Computed values

BaPdSb in P63/mmc
functional: PET-OMat-S (machine-learned potential)
B0: 50 GPa

Al1 Ba1 Ca2 in Cmcm, No. 63
functional: MACE-MPA-0 (machine-learned potential)
remark: doubtful: it relaxed to a cell whose proportions differ from the given one's by over 8%; without LO-TO splitting
maximum zone-center phonon frequency (no LO-TO splitting): 177 cm^-1

Fr2PdH4 in I4/mmm
functional: r2SCAN
atomic volume: 26.1 Å³/atom

TaW3S4Se4 in Imm2, -2.4% biaxial strain in the (010) plane, other dimensions held
functional: r²SCAN+D3(BJ)
nearest-neighbor distance averaged over all atoms: 2.440 Å
minimum distance from S to its nearest neighbors: 2.392 Å
largest S–ligand distance in the first coordination shell: 2.424 Å

Ag5 Al1 in Cmmm, No. 65, on the lattice of Pt5Al
functional: PBEsol
DOS within ~0.2 eV of EF: 0.278 states/eV per atom

Ge6 Mo2 Si2 Ta1 W1 in Imm2, No. 44
functional: r2SCAN
theoretical band-gap energy: 0.00 eV

Au2 Cu3 Pd3 in Cmmm, No. 65, -1% biaxial strain in the (001) plane
functional: WC
theoretical band-gap energy: 0.00 eV

Cd1 Pb4 S4 Te1 in I4/m, No. 87, +0.5% uniaxial strain along [100]
functional: PBEsol
atomic volume: 26.1 Å³/atom

C₄H₅NO₄Se in P1̄, No. 2
functional: vdW-DF3-opt1
theoretical band-gap energy: 2.51 eV

Cu2 Ge1 S2 Te2 Zn1 in C2, No. 5
functional: r2SCAN
ΔHf: -0.37 eV/atom

rhombohedral potassium niobate in R3m, No. 160
functional: MN15
theoretical band-gap energy: 5.46 eV

B3 Ga1 N2 P2, 2D sheet, +2% uniaxial strain in its plane, at right angles to a shortest lattice vector
functional: r2SCAN
E(ε) − E(0): 4.798 meV atom⁻¹
uniaxial stress (tension positive): 3.845 N/m

C₃H₁₂GaN in R3m, No. 160
functional: LDA
hole effective mass mh* harmonically averaged over directions: 1.479 m_e

Cd7 Se1 Te7 Zn1 in R3m, No. 160, +2% biaxial strain in the (0001) plane
functional: PBEsol
E(ε) − E(0): 5.776 meV atom⁻¹
average in-plane normal stress (+ tensile, − compressive): 1.431 GPa

CdZn3Te4 in I-42m
functional: PBEsol
arithmetic mean of the Voigt and Reuss shear moduli: 20.93 GPa
Young's modulus E in the Hill approximation: 54.83 GPa
elastic constant C11: 65.87 GPa
elastic constant C12: 39.20 GPa
elastic constant C13: 39.06 GPa

K₂UO₄ (potassium uranate) in Cmmm, No. 65
functional: PBEsol
lowest Γ-point phonon frequency excluding acoustic modes (imaginary reported as negative): 66.21 cm^-1
mean high-frequency relative permittivity: 2.963
direction-averaged n(0): 1.721